DFT results

Q: What does HSE06 give for O vacancy in the vicinity of the a-InGaZnO<sub>4</sub>/a-SiO<sub>2</sub> interface (model no. 2) (depth in a-SiO<sub>2</sub> = 5.7 Å, relative to interface 2) (remark: one site in one model; shallow levels aren't counted)?
A: The energetically favored charge state with the Fermi level at the top of the valence band of amorphous InGaZnO<sub>4</sub> is 2 e and the stable charge state at the CBM of amorphous InGaZnO<sub>4</sub> is 0.00 e.

Task: estimate the r2SCAN result for an In atom (neighbours O at 2.07, 2.10, 2.11, 2.11 and 2.22 Å; nearest metal Ga at 3.18 Å) in amorphous 3:1:1 indium-gallium-zinc oxide (defect-free quenched configuration #2) (remark: not checked against measurements; a learned potential made the glass).
Answer: In 1s binding energy shift in the initial-state approximation, relative to the In mean in the pristine film -0.03 eV